DFT results

MgCd₃Te₂SSe (Pm, monoclinic) by optB88-vdW -> calculated E_gap 0.84 eV
Ca3Cd2As4 (C2/m) by HSE -> calculated E_gap 0.00 eV
Hf₂NbCN (R3m, rhombohedral) by optB86b-vdW -> calculated E_gap 0.00 eV
GaAl3As2PSb (Pm), +1% biaxial strain in the (001) plane by TASK -> calculated E_gap 1.09 eV